- β-Si3N4(0001) with 6.0 OH and 6.0 NH per nm², carrying the product of O-H* + MoOF4 → O-MoOF3* + HF, reaction MoOF3* + H2 → MoHOF2* + HF, in-plane cell area 1.50 nm²: r2SCAN+rVV10 (remark: not checked against measurements; the precursor's own reaction is doubtful; the slab has a lower form) activation barrier from the adsorbed state 1.64 eV, ΔETS (vs. separated reactants) 1.54 eV, reaction energy with the products still adsorbed, referenced to the separated reactants 0.87 eV, reaction energy including product desorption, relative to the separated reactants 1.60 eV, reaction energy from the separated reactants to the separated products, with the surface annealed 1.47 eV, desorption energy of the gaseous by-product 0.74 eV
- otherwise H-covered 4H-SiC(000-1) with bilayer steps, reaction SiCl2(g) → SiCl2* (addition to dangling bonds; the Si atom bridges the two sites) at an atom of a step's edge and a top atom bonded to it (bare Si and bare C), 2.62 nm² cell: r2SCAN+rVV10 (remark: this method missed its lab check on barriers; no saddle was found; the barrier from the intact adsorbed state is unknown) E_act, measured from the start of the reaction coordinate 0.00 eV
- amorphous Al2O3 with 7.2 OH per nm², reaction C4H11O3Si* + H* → Si(nBu)(OH)3 at a full inhibitor layer of butyltrihydroxysilane (bound by Si(nBu)(OH)3 + OH* → SiC4H11O3* + H2O; 3.6 per nm²), 1.11 nm² cell: optB88-vdW//r2SCAN+rVV10 (remark: r2SCAN+rVV10 missed its lab check on layers' densities and losses; one patch of a glass that a learned potential made; the slab has a lower form) activation energy 0.98 eV, reaction energy to the adsorbed products 0.84 eV, ΔE_rxn to the separated products 3.04 eV, desorption energy of the gaseous by-product 2.20 eV
- OH-terminated a-SiO₂, 4.1 OH/nm², etch step (*O)3Si(OH) + HF(g) → (*O)2SiF(OH) + *OH (HF breaking the Si-O back bond), starting geometry around one Si atom: Si-O bonds of 1.60, 1.63, 1.64 and 1.64 Å, in a cell of 1.45 nm²: RPBE//r2SCAN+rVV10 (remark: r2SCAN+rVV10 missed its lab check on barriers; a higher saddle may lie on the way; one patch of a glass that a learned potential made; one site of one small amorphous model; the surface is metastable, as it has a lower form) activation energy from the adsorbed state 1.38 eV, apparent activation barrier relative to the separated reactants 1.11 eV, reverse barrier 2.16 eV
- amorphous HfO₂ film surface with an areal OH density of 6.7/nm², reaction Si(nBu)(OH)3 → C4H11O3Si* + H* (by O-H scission; Si(nBu)(OH)3 = butyltrihydroxysilane), in-plane cell area 1.19 nm²: optB88-vdW//r2SCAN+rVV10 (remark: r2SCAN+rVV10 missed its lab check on barriers; one patch of a glass that a learned potential made; other bonds change too) activation barrier from the adsorbed state 0.30 eV, ΔETS (vs. separated reactants) -1.62 eV
- Si(111), with one H on each top Si atom, etch step Cl2(g) → Cl (on a further Si) + Cl (on a further Si), with the surface's Si-Si and Si-Si and Si-H parted (the first reaction of Cl2 near the Si-Si back bond of (*Si)2SiCl2; once the site has reacted with 1 HCl), 1.15 nm² cell: HSE06-D3(BJ)//r2SCAN+rVV10 (remark: r2SCAN+rVV10 missed its lab check on barriers; another bond may react more easily; its electronic state is in doubt) activation energy from the adsorbed state 0.93 eV, apparent activation barrier relative to the separated reactants 0.66 eV, reverse barrier 1.63 eV, overall activation energy, taken as the largest climb from any state to a later one 0.93 eV
- bare GaN(101̄0) facet, reaction MoO2Cl2 → MoO2Cl* + Cl* (dissociative adsorption), in-plane supercell area 0.99 nm²: rev-vdW-DF2//r2SCAN+rVV10 (remark: r2SCAN+rVV10 missed its lab check on barriers; a higher saddle may lie on the way; the saddle covers only a later part of the step; the saddle may be that of another motion) E_act, measured from the start of the reaction coordinate 0.48 eV, relative energy of the transition state (zero = separated reactants) -2.64 eV, reverse barrier 0.43 eV
- H-terminated Ge(100)-(2×1) (one H per dimer atom), etch step (*Ge)2(*GeH)GeH + HF(g) → (*Ge)2GeHF + *GeH2 (HF breaking the Ge-Ge dimer bond), A_cell = 1.28 nm²: rev-vdW-DF2//r2SCAN+rVV10 (remark: r2SCAN+rVV10 missed its lab check on barriers) activation energy from the adsorbed state 1.22 eV, transition state energy ETS referenced to the free reactants 1.07 eV, reverse barrier 1.34 eV
- amorphous TiO₂ film surface with an areal OH density of 4.1/nm², reaction MoCl5 → MoCl4* + Cl* at a full inhibitor layer of bis(dimethylamino)dimethylsilane (bound by SiMe2(NMe2)2 + H* → SiC4H12N* + C2H7N; 2.0 per nm²), in-plane cell area 1.46 nm²: rev-vdW-DF2//r2SCAN+rVV10 (remark: not checked against measurements; one patch of a glass that a learned potential made; the adsorbed precursor is ionized, so this holds only at about one per cell) activation barrier from the adsorbed state 0.32 eV
- otherwise adsorbate-free GaP(001) in the 2×4 mixed-dimer structure, reaction C2H5* → H* + C2H4(g) (β-hydride elimination; the group's β H atom goes to a surface P atom that is bonded to its site) at the two atoms of one dimer (Ga-C2H5 and bare P), in-plane supercell area 2.36 nm²: r2SCAN+rVV10 (remark: not checked against measurements) activation barrier 1.05 eV, ΔE‡_rev (adsorbed products) 0.31 eV, overall kinetic barrier for reaction and desorption (largest cumulative climb between any state and a later one) 1.08 eV
- otherwise H-terminated Si(001)-(2×1), reaction SiH3* → SiH* + H2(g) (elimination from an adsorbed fragment; the group's H leaves with one of its own H atoms) at the two atoms of one dimer (Ge-SiH3 and Ge-H), in-plane supercell area 2.36 nm²: HSE06-D3(BJ)//r2SCAN+rVV10 (remark: not checked against measurements) activation barrier 2.19 eV
- bare (100) face of TiN, reaction [C2H3O2]* + Ru(dmbd)(CO)3 → [C2H3O2]Ru(dmbd)(CO)2* + CO (Ru(dmbd)(CO)3 = tricarbonyl(2,3-dimethylbutadiene)ruthenium) at a full inhibitor layer of acetic acid (bound by AcOH → C2H3O2* + ½ H2; 5.6 per nm²), in-plane cell area 1.78 nm²: rev-vdW-DF2//r2SCAN+rVV10 (remark: not checked against measurements; from a constrained structure, not a true saddle; its electronic state is in doubt) activation barrier from the adsorbed state 4.42 eV
- bare cubic TaN(100), distorted, reaction Mo(CO)6 → Mo(CO)5* + CO*, in-plane cell area 1.54 nm²: rev-vdW-DF2//r2SCAN+rVV10 (remark: r2SCAN+rVV10 missed its lab check on barriers; a structure isn't fully relaxed; its electronic state is in doubt; the ideal slab's distortion is peculiar to this cell; the saddle may be that of another motion) activation barrier from the adsorbed state 0.58 eV, ΔETS (vs. separated reactants) -2.31 eV
- clean (110) surface of InAs, reaction Sn (adatom) + In (top layer) → Sn (top layer) + In (adatom) (an adatom's exchange into the top layer), in-plane supercell area 1.57 nm²: rev-vdW-DF2//r2SCAN+rVV10 (remark: not checked against measurements) activation barrier 0.87 eV, reverse barrier 1.41 eV
- m-ZrO₂(1̄11) hydroxylated with 4.5 bridging OH nm⁻², reaction O-H* + MoCl5 → O-MoCl4* + HCl, in-plane cell area 1.33 nm²: optB88-vdW//r2SCAN+rVV10 (remark: r2SCAN+rVV10 missed its lab check on barriers; a lower path may exist; includes a rearrangement of the surface) activation barrier from the adsorbed state 1.13 eV
- Cu₂O(100) slab with 5.6 bridge-bonded OH per nm² (native Cu oxide model), reaction [C4H9S]* + MoCl5 → Cl* + [C4H9S]MoCl4 at a full inhibitor layer of butanethiol (bound by BuSH + OH* → C4H9S* + H2O; 5.6 per nm²), in-plane cell area 1.43 nm²: r2SCAN+rVV10 (remark: not checked against measurements; a higher saddle may lie on the way; a surface atom is drawn up, over an unknown barrier; from a constrained structure, not a true saddle; includes a rearrangement of the surface; the adsorbed precursor is ionized, so this holds only at about one per cell; the top may be a constrained point on the way into the layer) activation barrier from the adsorbed state 2.39 eV